Computed values

HSE06 (partly with r2SCAN force constants) + T-matrix and Boltzmann transport gives the Zn_Mg defect in MgO (magnesium oxide) (uncharged defects, concentration 1×10^20 cm^-3) (remark: the same calculation in r2SCAN missed its lab check) an average inverse relaxation time for phonon-defect scattering at 2 THz (mass term only) of 0.32 ns⁻¹, an average inverse relaxation time for phonon-defect scattering at 3 THz (mass term only) of 2.4 ns⁻¹, an average inverse relaxation time for phonon-defect scattering at 4 THz (mass term only) of 14 ns⁻¹, an average inverse relaxation time for phonon-defect scattering at 6 THz (mass term only) of 170 ns⁻¹, an average inverse relaxation time for phonon-defect scattering at 8 THz (mass term only) of 37 ns⁻¹ and an average inverse relaxation time for phonon-defect scattering at 12 THz (mass term only) of 19 ns⁻¹.
r2SCAN + T-matrix and Boltzmann transport gives Fe on C's site in 4H-SiC [P63mc] (4H polytype, quasi-cubic (k) C site, charge +2, 2 unpaired electrons, Fe relaxed off the site, no free-carrier scattering, 1e20 defects/cm³) (remark: this method missed its lab check on dopants that give free carriers; leaves out scattering by the defect's spin or reorientation) an average inverse relaxation time for phonon-defect scattering at 2 THz (mass term only) of 0.19 ns⁻¹, an average inverse relaxation time for phonon-defect scattering at 3 THz (mass term only) of 1.1 ns⁻¹, an average inverse relaxation time for phonon-defect scattering at 4 THz (mass term only) of 4.7 ns⁻¹, an average inverse relaxation time for phonon-defect scattering at 6 THz (mass term only) of 61 ns⁻¹, an average inverse relaxation time for phonon-defect scattering at 8 THz (mass term only) of 120 ns⁻¹ and an average inverse relaxation time for phonon-defect scattering at 12 THz (mass term only) of 50 ns⁻¹.